| compound | system | method | remark | result |
|---|---|---|---|---|
| Pd substituting for one Mo atom at a depth of 3.0 Å in Mo(100) | - | RPBE on rescaled rev-vdW-DF2 geometries | the same calculation in rev-vdW-DF2 missed its lab check on pure metals | substitution energy (Pd taken from solid Pd, Mo returned to solid Mo) 0.95 eV; segregation energy (from the like site 4.6 Å deep, negative if this site is favored) 0.11 eV |
| Ni(100) (FM state) with Zn on one Ni site 5.2 Å deep | - | RPBE on rescaled rev-vdW-DF2 geometries | the same calculation in rev-vdW-DF2 missed its lab check on pure metals | substitution energy (Zn taken from solid Zn, Ni returned to ferromagnetic solid Ni) -0.40 eV |
| Si-terminated (021) surface of C49-TiSi2 containing one Sn-on-Ti point defect at a depth of 1.3 Å | axes a < c < b, Sn relaxes off the site | r2SCAN+rVV10 on rescaled rev-vdW-DF2 geometries | the same calculation in rev-vdW-DF2 missed its lab check on pure metals; the real surface would probably be partly covered by its own adatoms | substitution energy (Sn taken from solid α-Sn, Ti returned to solid Ti) 2.52 eV |
| Pd substituting for one Ti atom at a depth of 4.5 Å in Ti(0001) | - | rev-vdW-DF2 | this method missed its lab check on pure metals; magnetic, but relaxed without spin | substitution energy (Pd taken from solid Pd, Ti returned to solid Ti) -1.00 eV |